Simulation summary

compound & symmetry & method & bulk modulus [GPa] \\
\hline
KScMo2O8 & P-3m1 & r2SCAN+rVV10 & 42 \\